Relaxed structures from a DFT study of Fe on In's site at the In core of the 90° Shockley partial in InP (F-43m)

They can include metastable forms and reference structures, such as a clean host or a free molecule. Learned potentials proposed many of the starting structures, and made any amorphous part.

The defect in the dipole's cell (FeIn287P288, net moment 5 μB), relaxed in r2SCAN:
576
Lattice="20.4103 -20.5032 0.021 22.9027 20.5032 -0.0398 0 0 16.707" pbc="T T T"
P 11.416 -10.661 0.024
P 18.672 -10.673 0.006
In 21.088 -9.822 0.004
P 21.134 -7.261 0.004
P 28.302 -7.27 0.003
In 23.543 -6.4 0.002
In 30.701 -6.435 0.025
In 8.983 -6.309 0.016
P 30.78 -3.868 0.011
P 37.694 -3.93 0.001
P 23.689 -3.838 -0.003
P 9.009 -3.74 0.009
In 3.976 -2.98 0.007
In 18.91 -2.984 -0.002
P 19.357 -0.452 -0.008
In 1.112 0.428 0.005
In 8.242 0.409 0.043
P 36.878 2.938 -0.005
P 22.072 2.991 -0.009
In 17.374 3.898 -0.002
In 24.489 3.869 -0.011
P 17.439 6.442 0.007
P 24.604 6.425 -0.004
P 31.884 6.364 0.041
In 19.83 7.281 -0.002
In 27.024 7.277 0.002
In 34.307 7.259 -0.005
P 12.648 9.786 -0.011
P 19.842 9.833 0.005
P 27.065 9.84 -0.004
In 15.042 10.623 0.034
In 22.237 10.695 -0.007
In 29.486 10.71 0.009
P 22.186 13.253 -0.013
P 29.469 13.277 -0.014
In 17.391 14.024 -0.002
In 24.591 14.107 -0.019
In 19.64 17.494 -0.03
P 3.537 -0.443 0.071
In 31.866 3.785 0.115
P 15.006 13.172 0.09
In 14.54 0.602 0.177
In 33.183 -3.089 0.29
P 33.932 -0.617 0.904
In 12.045 0.526 1.45
P 36.004 -0.629 1.745
P 12.658 -3.654 1.797
In 12.655 -6.24 2.013
In 15.211 -2.929 2.038
P 30.05 -0.499 2.008
In 25.384 0.446 1.993
In 40.849 0.451 2.041
P 11.407 2.987 2.014
In 6.76 3.89 2.036
In 9.065 7.275 2.034
In 23.23 17.511 2.05
P 22.843 20.058 2.048
P 17.624 -17.504 2.091
In 20.036 -16.646 2.097
P 19.912 -14.092 2.095
P 27.083 -14.066 2.069
In 15.028 -13.256 2.099
In 22.319 -13.241 2.094
P 15.032 -10.676 2.092
P 22.284 -10.683 2.09
P 29.448 -10.685 2.08
In 31.858 -9.904 2.091
In 10.216 -9.75 2.115
In 17.461 -9.817 2.096
In 24.684 -9.824 2.091
P 31.844 -7.364 2.095
P 17.511 -7.252 2.099
P 24.718 -7.268 2.088
P 10.233 -7.166 2.102
In 19.938 -6.403 2.093
In 27.118 -6.425 2.087
P 27.224 -3.866 2.078
P 5.252 -3.807 2.099
P 20.088 -3.842 2.095
In 36.514 -3.142 2.104
In 22.514 -2.968 2.08
In 29.62 -3.041 2.096
In 7.69 -2.916 2.112
P 15.883 -0.443 2.106
P 22.943 -0.428 2.059
In 4.802 0.429 2.127
In 18.26 0.424 2.102
P 4.395 2.974 2.072
P 18.504 2.981 2.085
P 25.708 2.993 2.064
In 35.545 3.725 2.082
In 28.162 3.828 2.074
In 13.765 3.916 2.052
In 20.897 3.853 2.084
P 35.507 6.322 2.07
P 21.005 6.411 2.087
P 28.244 6.396 2.083
P 13.831 6.455 2.085
In 30.677 7.247 2.133
In 16.236 7.252 2.096
In 23.406 7.283 2.086
P 16.242 9.8 2.117
P 23.44 9.842 2.083
P 30.708 9.829 2.097
In 18.632 10.658 2.095
In 25.851 10.704 2.082
P 18.585 13.212 2.096
P 25.82 13.266 2.072
In 20.971 14.085 2.078
In 28.238 14.135 2.074
P 20.84 16.642 2.059
In 34.224 -6.543 2.224
P 7.262 -0.379 2.248
P 33.034 2.885 2.253
P 34.165 -4.003 2.412
In 32.352 0.417 2.653
P 12.327 -0.43 3.858
In 11.644 -2.898 4.044
In 28.829 0.428 4.04
In 37.086 0.429 3.994
P 13.847 -7.158 4.134
P 26.444 -0.441 4.131
P 39.565 -0.436 4.059
In 1.142 0.434 4.15
P 14.921 2.972 4.124
P 7.872 3.099 4.149
In 39.289 3.844 4.132
In 10.265 3.925 4.11
P 10.256 6.47 4.122
P 24.45 16.653 4.14
In 19.64 17.527 4.135
P 21.229 -17.519 4.183
In 23.631 -16.662 4.185
P 16.274 -14.099 4.181
P 23.506 -14.107 4.182
In 25.902 -13.255 4.175
In 18.696 -13.243 4.181
P 11.42 -10.673 4.194
P 18.674 -10.683 4.179
P 25.853 -10.702 4.177
In 28.25 -9.877 4.173
In 21.089 -9.829 4.179
In 13.828 -9.746 4.165
P 21.136 -7.27 4.176
P 28.247 -7.334 4.177
In 30.659 -6.596 4.19
In 16.3 -6.354 4.179
In 23.541 -6.404 4.174
In 9.031 -6.236 4.193
P 30.639 -4.071 4.169
P 37.704 -3.904 4.206
P 16.402 -3.79 4.168
P 23.68 -3.847 4.167
P 9.067 -3.632 4.197
In 3.956 -2.988 4.178
In 18.875 -2.963 4.17
In 26.086 -2.988 4.163
P 3.55 -0.446 4.171
P 19.35 -0.433 4.229
In 14.717 0.402 4.194
In 21.782 0.436 4.175
P 29.357 2.948 4.185
P 22.085 2.987 4.166
P 36.85 2.973 4.151
In 17.309 3.831 4.164
In 24.502 3.857 4.156
P 17.408 6.389 4.182
P 24.616 6.42 4.166
P 31.88 6.356 4.244
In 19.802 7.25 4.174
In 34.31 7.244 4.165
In 12.651 7.282 4.171
In 27.035 7.283 4.168
P 12.64 9.823 4.176
P 19.829 9.806 4.178
P 27.081 9.852 4.166
In 15.049 10.61 4.213
In 22.224 10.679 4.172
In 29.503 10.736 4.176
P 22.178 13.237 4.164
P 29.51 13.316 4.16
In 17.394 14.042 4.19
In 24.581 14.097 4.157
In 31.85 3.776 4.334
P 15.026 13.151 4.266
In 8.364 0.582 4.387
In 32.925 -3.127 4.491
P 32.252 -0.636 5.131
In 10.85 0.581 5.652
P 30.173 -0.633 5.951
P 36.123 -0.501 6.14
In 40.823 0.436 6.149
P 20.09 -3.844 6.249
In 29.58 -3.128 6.242
In 25.354 0.459 6.247
P 11.432 3.032 6.177
In 13.82 3.855 6.226
In 28.128 3.856 6.246
P 13.835 6.412 6.241
In 9.067 7.268 6.224
P 25.803 13.243 6.245
In 20.974 14.095 6.249
In 28.218 14.105 6.241
P 20.839 16.655 6.226
In 23.229 17.524 6.225
P 22.855 20.075 6.194
P 17.6 -17.514 6.264
In 20.021 -16.659 6.269
P 19.901 -14.101 6.273
P 27.081 -14.069 6.278
In 22.311 -13.251 6.272
In 15.069 -13.211 6.268
P 22.275 -10.691 6.271
P 29.45 -10.687 6.263
P 15.046 -10.643 6.252
In 31.853 -9.882 6.291
In 10.217 -9.764 6.282
In 17.475 -9.807 6.264
In 24.675 -9.833 6.263
P 24.704 -7.278 6.266
P 31.844 -7.34 6.302
P 10.23 -7.179 6.279
P 17.521 -7.247 6.253
In 27.106 -6.454 6.269
In 19.946 -6.4 6.261
In 12.67 -6.296 6.261
P 27.186 -3.899 6.264
P 5.203 -3.846 6.264
P 12.732 -3.714 6.252
In 22.516 -2.977 6.256
In 36.507 -3.05 6.278
In 7.615 -2.925 6.261
In 15.237 -2.916 6.295
P 6.993 -0.437 6.318
P 22.947 -0.438 6.261
In 4.626 0.423 6.3
In 18.117 0.43 6.309
P 4.38 2.981 6.262
P 18.482 2.976 6.256
P 25.689 3.003 6.255
In 20.888 3.84 6.251
In 35.638 3.848 6.281
In 6.755 3.884 6.263
P 20.999 6.401 6.26
P 28.232 6.415 6.264
P 35.556 6.408 6.255
In 16.229 7.244 6.273
In 23.402 7.267 6.253
In 30.663 7.269 6.309
P 16.242 9.794 6.299
P 23.434 9.827 6.257
P 30.701 9.841 6.272
In 18.635 10.647 6.267
In 25.845 10.683 6.254
P 18.594 13.2 6.268
In 34.236 -6.533 6.37
P 15.658 -0.379 6.417
P 33.219 2.941 6.433
P 34.191 -3.987 6.488
In 33.843 0.465 6.824
P 10.577 -0.44 8.027
In 29.125 0.435 8.194
In 37.362 0.406 8.172
P 13.89 -7.225 8.329
P 16.474 -3.839 8.345
In 26.093 -2.962 8.345
In 11.27 -2.909 8.259
P 19.361 -0.452 8.346
P 39.75 -0.452 8.283
P 26.638 -0.434 8.262
In 21.764 0.441 8.331
P 36.878 2.939 8.349
P 7.934 2.977 8.326
P 22.071 2.989 8.344
P 29.39 2.976 8.313
P 15.001 3.104 8.337
In 10.294 3.888 8.278
In 24.487 3.865 8.342
In 39.292 3.86 8.327
P 10.256 6.435 8.306
P 24.599 6.42 8.349
In 12.656 7.246 8.328
In 34.306 7.255 8.348
P 12.648 9.788 8.342
P 27.053 9.828 8.349
In 22.237 10.694 8.346
P 29.44 13.247 8.34
P 22.184 13.252 8.34
In 24.589 14.106 8.334
P 24.456 16.662 8.316
In 19.644 17.495 8.324
P 21.218 -17.521 8.361
In 23.616 -16.659 8.366
P 16.276 -14.082 8.364
P 23.51 -14.099 8.361
In 18.699 -13.232 8.363
In 25.896 -13.207 8.353
P 11.416 -10.666 8.377
P 18.669 -10.671 8.359
P 25.872 -10.656 8.354
In 13.841 -9.794 8.354
In 21.086 -9.82 8.358
In 28.278 -9.829 8.351
P 21.13 -7.259 8.357
P 28.302 -7.272 8.358
In 8.952 -6.368 8.37
In 16.33 -6.392 8.351
In 23.541 -6.399 8.355
In 30.701 -6.436 8.379
P 30.78 -3.868 8.365
P 37.696 -3.929 8.355
P 8.851 -3.814 8.366
P 23.684 -3.837 8.35
In 3.966 -2.979 8.36
In 18.92 -2.985 8.351
P 3.535 -0.441 8.423
In 1.111 0.428 8.359
In 8.189 0.402 8.39
In 17.377 3.899 8.35
P 17.441 6.443 8.36
P 31.883 6.361 8.394
In 19.832 7.282 8.351
In 27.019 7.267 8.355
P 19.842 9.833 8.359
In 15.042 10.624 8.387
In 29.472 10.686 8.363
P 15.007 13.174 8.443
In 17.393 14.025 8.352
In 31.866 3.782 8.468
In 33.183 -3.089 8.644
In 14.55 0.59 8.55
P 33.932 -0.617 9.257
In 12.057 0.589 9.815
P 36.005 -0.629 10.098
P 12.743 -3.716 10.298
In 25.384 0.445 10.347
P 17.624 -17.503 10.445
P 19.911 -14.092 10.448
P 27.085 -14.069 10.426
In 22.318 -13.24 10.448
P 22.283 -10.683 10.443
P 29.45 -10.692 10.436
In 31.858 -9.904 10.444
In 24.683 -9.823 10.445
P 31.844 -7.365 10.449
P 24.717 -7.267 10.441
In 19.937 -6.401 10.449
In 27.118 -6.426 10.44
In 12.671 -6.293 10.387
P 27.222 -3.866 10.431
In 22.511 -2.968 10.437
In 29.619 -3.042 10.449
In 15.27 -2.931 10.416
P 30.05 -0.499 10.362
P 22.943 -0.428 10.413
In 40.852 0.451 10.397
P 4.394 2.975 10.428
P 11.428 3.031 10.369
P 18.506 2.982 10.438
P 25.707 2.992 10.418
In 35.545 3.725 10.436
In 28.162 3.825 10.428
In 6.761 3.887 10.391
In 13.787 3.94 10.402
In 20.898 3.854 10.438
P 35.507 6.322 10.425
P 21.005 6.411 10.441
P 28.243 6.393 10.437
P 13.841 6.474 10.437
In 9.069 7.267 10.392
In 16.245 7.262 10.448
In 23.405 7.281 10.44
P 23.437 9.84 10.438
In 18.636 10.662 10.449
In 25.847 10.699 10.437
P 25.812 13.26 10.427
In 20.973 14.087 10.432
In 28.229 14.127 10.432
P 20.842 16.644 10.414
In 23.232 17.512 10.407
P 22.847 20.059 10.406
In 20.036 -16.646 10.452
In 15.027 -13.255 10.456
P 15.029 -10.674 10.455
In 10.214 -9.76 10.471
In 17.459 -9.817 10.452
P 17.509 -7.251 10.457
P 10.23 -7.176 10.456
P 5.224 -3.817 10.46
P 20.084 -3.84 10.456
In 36.515 -3.142 10.457
In 7.649 -2.922 10.495
P 15.905 -0.444 10.472
In 4.788 0.429 10.488
In 18.276 0.425 10.462
In 30.676 7.242 10.487
P 16.246 9.808 10.471
P 30.705 9.822 10.451
P 18.587 13.215 10.45
In 34.224 -6.543 10.578
P 7.242 -0.382 10.609
P 33.033 2.885 10.607
P 34.166 -4.003 10.765
In 32.352 0.416 11.006
P 12.317 -0.428 12.211
In 37.086 0.429 12.348
P 39.565 -0.436 12.412
In 28.829 0.428 12.394
P 21.23 -17.519 12.538
In 23.632 -16.662 12.541
P 16.274 -14.099 12.536
P 23.506 -14.107 12.536
In 25.902 -13.256 12.53
In 18.696 -13.243 12.535
P 18.674 -10.683 12.533
P 25.853 -10.703 12.531
In 28.251 -9.878 12.526
In 21.088 -9.829 12.532
In 13.827 -9.746 12.536
P 21.136 -7.27 12.53
P 28.247 -7.335 12.53
P 13.846 -7.157 12.524
In 30.659 -6.597 12.543
In 16.3 -6.356 12.541
In 23.541 -6.403 12.527
In 9.031 -6.237 12.549
P 30.639 -4.072 12.522
P 23.68 -3.846 12.522
In 3.956 -2.99 12.546
In 18.877 -2.963 12.54
In 26.086 -2.987 12.517
In 11.648 -2.894 12.482
P 3.554 -0.446 12.54
P 26.444 -0.44 12.486
In 1.145 0.433 12.512
In 14.71 0.402 12.545
In 21.788 0.436 12.533
P 29.357 2.948 12.539
P 14.923 2.973 12.474
P 22.086 2.988 12.521
P 36.849 2.973 12.505
P 7.884 3.09 12.502
In 17.311 3.831 12.518
In 39.289 3.844 12.486
In 10.28 3.91 12.481
In 24.503 3.857 12.511
P 17.409 6.39 12.535
P 24.616 6.42 12.521
P 10.261 6.457 12.482
In 34.31 7.244 12.52
In 12.652 7.283 12.524
In 19.803 7.25 12.529
In 27.035 7.283 12.522
P 12.64 9.823 12.53
P 19.83 9.807 12.533
P 27.08 9.851 12.52
In 22.225 10.679 12.527
In 29.502 10.736 12.53
P 22.178 13.237 12.52
P 29.509 13.315 12.513
In 17.394 14.042 12.544
In 24.581 14.097 12.514
P 24.449 16.653 12.5
In 19.64 17.527 12.489
P 11.419 -10.673 12.551
P 37.704 -3.904 12.56
P 16.404 -3.793 12.56
P 9.067 -3.633 12.55
P 19.358 -0.434 12.591
P 31.879 6.355 12.6
In 15.049 10.61 12.567
P 15.026 13.151 12.62
In 8.351 0.572 12.746
In 31.85 3.776 12.689
In 32.925 -3.127 12.844
P 32.252 -0.636 13.484
In 10.845 0.535 14.033
P 30.173 -0.633 14.305
P 36.122 -0.502 14.492
In 40.821 0.435 14.503
P 17.6 -17.515 14.618
In 20.02 -16.659 14.623
P 19.901 -14.102 14.626
P 27.084 -14.073 14.631
In 22.31 -13.251 14.625
In 15.07 -13.212 14.625
P 22.275 -10.692 14.623
P 29.45 -10.688 14.617
P 15.048 -10.645 14.614
In 31.853 -9.883 14.645
In 10.218 -9.755 14.638
In 17.476 -9.808 14.62
In 24.675 -9.832 14.615
P 24.704 -7.277 14.619
P 10.232 -7.172 14.634
P 17.524 -7.249 14.612
In 27.107 -6.453 14.621
In 19.948 -6.402 14.617
In 12.653 -6.243 14.635
P 27.188 -3.898 14.617
P 5.229 -3.839 14.625
P 20.094 -3.846 14.612
In 29.581 -3.128 14.595
In 36.506 -3.05 14.632
In 22.519 -2.976 14.613
In 7.657 -2.931 14.643
P 22.951 -0.438 14.618
In 25.357 0.46 14.602
P 4.388 2.981 14.616
P 11.436 2.994 14.551
P 18.481 2.976 14.612
P 25.69 3.005 14.61
In 13.817 3.849 14.577
In 20.887 3.84 14.605
In 35.637 3.848 14.635
In 6.764 3.879 14.615
In 28.129 3.858 14.601
P 13.832 6.407 14.594
P 21 6.401 14.615
P 28.234 6.418 14.618
P 35.556 6.409 14.61
In 16.227 7.24 14.625
In 9.069 7.267 14.577
In 23.404 7.269 14.608
P 23.437 9.83 14.612
P 30.703 9.847 14.626
In 18.633 10.646 14.621
In 25.849 10.687 14.609
P 18.594 13.198 14.622
P 25.81 13.248 14.6
In 20.973 14.094 14.604
In 28.226 14.111 14.598
P 20.837 16.654 14.581
In 23.227 17.523 14.583
P 22.852 20.074 14.551
P 31.843 -7.341 14.655
In 34.235 -6.533 14.724
In 15.185 -2.915 14.668
P 7.015 -0.444 14.695
In 4.641 0.424 14.666
In 18.113 0.43 14.662
In 30.664 7.273 14.663
P 16.24 9.791 14.653
P 34.189 -3.988 14.841
P 12.646 -3.649 14.75
P 15.651 -0.381 14.766
P 33.218 2.942 14.788
In 33.843 0.465 15.178
P 10.592 -0.652 16.38
In 29.127 0.436 16.548
In 37.36 0.405 16.525
Fe 11.259 -2.889 16.606
P 39.746 -0.453 16.636
P 26.641 -0.433 16.616
In 10.302 3.892 16.638
P 21.22 -17.52 16.713
In 23.618 -16.658 16.718
P 16.278 -14.086 16.717
P 23.51 -14.099 16.713
In 18.7 -13.234 16.716
In 25.895 -13.206 16.703
P 25.872 -10.656 16.705
In 13.838 -9.781 16.708
In 28.277 -9.826 16.702
P 13.884 -7.21 16.682
In 16.325 -6.388 16.704
P 16.461 -3.835 16.698
In 26.097 -2.962 16.698
In 21.762 0.442 16.685
P 7.945 2.976 16.681
P 29.391 2.978 16.667
P 14.995 3.11 16.692
In 39.292 3.858 16.68
P 10.257 6.437 16.66
In 12.658 7.244 16.684
P 24.463 16.664 16.67
